Simulation summary

## hydroxylated m-HfO2(-111) (2.3 terminal OH and 2.3 μ-OH per nm²), band of the antisymmetric Ru-C stretch of CH bonded to two C and Ru (one mode per cell) at the reacting site after the step O-H* + Ru(EtCp)(dmpd) → O-Ru(EtCp)* + Hdmpd (dmpd = 2,4-dimethylpentadienyl), cell area 1.3 nm²
PBEsol results
remark: not checked against measurements; the product may have lower forms
infrared intensity per cell for polarization perpendicular to the surface: 0.3 km/mol

## IrSi (space group Pnma), cleavage on the (001) plane, MnP-type structure, axes b < a < c, with a stepped cut in a cell of 5.54 × 6.50 Å
r²SCAN+rVV10 on r²SCAN geometries results
remark: not checked against measurements; r2SCAN probably overstates the clean faces' magnetism
work of cleavage into two relaxed surfaces with the energetically most favourable structure found at the r2SCAN level: 4.94 J/m^2

## elementary step SiH3Cl* → SiH3* + Cl* on the Si termination of tetragonal WSi2(112) at 18.5 nm⁻² W precoverage, surface cell area 1.24 nm²
harmonic transition-state theory on r²SCAN+rVV10//rev-vdW-DF2 results
remark: the same calculation in rev-vdW-DF2 missed its lab check on clean surfaces' barriers; an adsorbed state may be short-lived; the layer is metastable; no saddle, as the path falls straight to the products; may be too fast, as any rise to the separated fragments isn't counted; a reactant or product has no intact minimum
log10 of the backward rate constant in site⁻¹ s⁻¹ at 300 °C and unit coverages: -2.5

## hexagonal niobium disilicide (space group P6_222, No. 180), one O atom captured by the Nb monovacancy, O adjacent to 3 Si
r2SCAN results
remark: rough, from a coarse k-mesh
defect relaxation volume: -0.3 Å³

## a-Al2O3 (7.2 OH/nm²), adsorbed MgCp2 (with a ligand detached from its metal), adsorbate coverage of 0.90 per nm²
r²SCAN on r²SCAN+rVV10 geometries results
remark: one small patch, and a learned potential made the glass; the surface is metastable, as it has a lower form; partly dissociated, with a bond stretched by over 18%; a bond of the surface opens
vacuum-level shift upon adsorption (vs. the adsorbate-free surface): 0.85 eV

## the reaction CH3CH2I* → C2H5* + I* on Ru(0001) precovered with 1.9 chd per nm², 1.59 nm² cell, chd: 1,3-cyclohexadiene
optB88-vdW//rev-vdW-DF2 results
remark: not checked against measurements
reaction energy with each species adsorbed separately: -1.42 eV

## aluminium nitride (space group P6_3mc, No. 186), ordered alloy with Te substituting for 1 of 8 N atoms, WZ structure, P3m1 Al8N7Te cell, charge state q = 0, tension ∥ [0001], other σ_ij = 0
r2SCAN results
remark: the structure may change to another form before the highest stress
net magnetic moment M per 16-atom cell at tensile strain ε = 9.4%: 1 Bohr magnetons
net magnetic moment M per 16-atom cell at tensile strain ε = 10%: 1 Bohr magnetons
net magnetic moment M per 16-atom cell at tensile strain ε = 12.5%: 1 Bohr magnetons
net magnetic moment M per 16-atom cell at tensile strain ε = 15%: 1 Bohr magnetons
net magnetic moment M per 16-atom cell at tensile strain ε = 17.5%: 1 Bohr magnetons
net magnetic moment M per 16-atom cell at tensile strain ε = 19%: 1 Bohr magnetons

## AlH(CH3)2···(CH3)2NNH2 reactant complex on the gas-phase protonolysis pathway to Al(CH3N(CH3)NH)(CH3)2 + H2, multiplicity: singlet
ωB97X-D3(BJ) results
ΔS with respect to the free reactants at 298 K and 1 bar: -187.9 J/(mol K)
net charge of the first reactant fragment from Hirshfeld population analysis: -0.31 e

## V_S–Cl complex near the a-Al2O3/1L-MoS2 interface, 1.5 Å from interface 1 in monolayer MoS2
HISS results
remark: one site in one model; shallow levels aren't counted
thermodynamically stable charge state for a Fermi energy at the VBM of single-layer MoS2: 1 e
stable charge state with the Fermi level at the conduction band minimum of monolayer MoS2: -1 e

## otherwise H-passivated Si(001)-(2 × 1) surface, reaction F* + H* → HF(g) (recombinative desorption) at facing atoms of two dimer rows (Si-F and Ge-H), 2.36 nm² supercell
HSE06-D3(BJ)//r²SCAN+rVV10 results
remark: not checked against measurements; a state with two lone dangling bonds may have a lower, spin-polarized form
reaction energy ΔE with the products at infinite separation: 2.94 eV
reaction energy with the products still adsorbed: 2.80 eV
energy change on desorption of the product molecule (adsorbed → gas): 0.14 eV

## Cl⁻ + SnCl3(OH2)⁺ ion-pair channel of gas-phase SnCl4(OH2) under electron impact
CCSD(T)//ωB97X-D3(BJ) results
remark: not checked against measurements
thermochemical reaction threshold ΔE(0 K): 7.27 eV

## Sb_3/(2×1)-O/Mo(110) (θ_O = 0.5 ML, O at 3-fold hollow sites), energetically lowest form found, including reactive binding to the surface
RPBE results
remark: the same calculation in r2SCAN+rVV10 missed its lab check; it reacts with the surface, and a lower structure may well be missing
energy per atom to break the cluster up completely into isolated adatoms on the surface: 0.42 eV
mean adsorption energy per atom relative to free atoms (positive = exothermic): 2.96 eV